DFT results

NbTi2Ru in #123 / PBEsol / cell volume per atom 15 Å^3/atom